Simulation summary

Crystal & Symmetry & System & Theory & Result \\
\hline
trigonal IrSc6Te2 & No. 157 & Co_Ir, 1 out of 6 & r²SCAN & cell parameter a 7.741 angstrom; cell length c 3.822 angstrom; mean dopant–neighbour distance over the 9 closest atoms 2.737 angstrom; relative change in mean atomic volume -0.408 % \\
LiYCu2P2 & P-3m1 & - & r²SCAN & cell parameter a 3.963 angstrom; cell length c 6.602 angstrom; mass density 5.268 g/cm³; mean distance to the closest neighbouring atom 2.457 angstrom; shortest interatomic distance 2.331 angstrom \\
orthorhombic Al3Zn2La2 & No. 63 & Y_La (12-fold site), 12.5% Y-doped & r²SCAN & cell parameter a 4.548 angstrom; unit-cell parameter b 19.40 angstrom; cell length c 7.170 angstrom; mean dopant–neighbour distance over the 12 closest atoms 3.209 angstrom; relative change in mean atomic volume -1.536 % \\
β-HgS & No. 216 & Zn_Hg, 1 out of 16 & r²SCAN & cell parameter a 5.893 angstrom; mean dopant–neighbour distance over the 4 closest atoms 2.358 angstrom; relative change in mean atomic volume -1.814 % \\
monoclinic SnPd8Sb2 & No. 12 & - & r²SCAN & cell parameter a 14.78 angstrom; unit-cell parameter b 4.159 angstrom; cell length c 6.422 angstrom; mass density 10.92 g/cm³; mean distance to the closest neighbouring atom 2.651 angstrom; conventional unit cell angle β 110.7 ° \\
UO2F2 & - & Se_F in a sheet, 1 out of 14 & PBEsol & cell parameter a 4.215 angstrom; out-of-plane distance between the outermost atoms 3.884 angstrom; mean dopant–neighbour distance over the 6 closest atoms 2.860 angstrom; ΔA_atom/A_atom 1.138 % \\
hexagonal CoTa & No. 194 & - & r²SCAN & cell parameter a 4.981 angstrom; cell length c 7.731 angstrom; mass density 14.39 g/cm³; mean distance to the closest neighbouring atom 2.502 angstrom; shortest interatomic distance 2.328 angstrom \\
rhombohedral AlBiO3 & No. 161 & Fe_Al, 1 out of 8 & r²SCAN & cell parameter a 5.400 angstrom; cell length c 13.40 angstrom; mean dopant–neighbour distance over the 6 closest atoms 2.011 angstrom; relative change in mean atomic volume 1.726 % \\
tetragonal CuPd14Ta & No. 123 & - & r²SCAN & cell parameter a 5.546 angstrom; cell length c 7.718 angstrom \\
tetragonal SnRh6W & No. 123 & - & r²SCAN & cell parameter a 3.872 angstrom; cell length c 7.782 angstrom \\
Pd13Ag3 & Amm2 & Li substituting for Pd (site 5 of 7), 1 in 26 & r²SCAN & cell parameter a 7.785 angstrom; unit-cell parameter b 7.907 angstrom; cell length c 7.936 angstrom; mean dopant–neighbour distance over the 12 closest atoms 2.754 angstrom; relative change in mean atomic volume -0.420 % \\
MgZnSi2P4 & I-4 & In substituting for Zn, 1 in 5 & r²SCAN & cell parameter a 5.552 angstrom; cell length c 10.44 angstrom; mean dopant–neighbour distance over the 4 closest atoms 2.554 angstrom; relative change in mean atomic volume 0.982 % \\
zincblende InSb & No. 216 & Cd_In, 1 out of 16 & r²SCAN & cell parameter a 6.546 angstrom; mean dopant–neighbour distance over the 4 closest atoms 2.807 angstrom; relative change in mean atomic volume -0.637 % \\
trigonal AlCo2Si2 & No. 164 & Be_Si, 8.33% Be-doped & r²SCAN & cell parameter a 3.888 angstrom; cell length c 4.578 angstrom; mean dopant–neighbour distance over the 11 closest atoms 2.521 angstrom; relative change in mean atomic volume -0.423 % \\
monoclinic Fe11Si & No. 12 & - & r²SCAN & cell parameter a 4.029 angstrom; unit-cell parameter b 12.11 angstrom; cell length c 5.695 angstrom \\
SnPtO4 & I41md & N substituting for O (next to 1 Pt and 2 Sn), 1 in 16 & HSE06 & cell parameter a 6.571 angstrom; cell length c 6.358 angstrom; mean dopant–neighbour distance over the 3 closest atoms 2.039 angstrom; relative change in mean atomic volume 0.763 % \\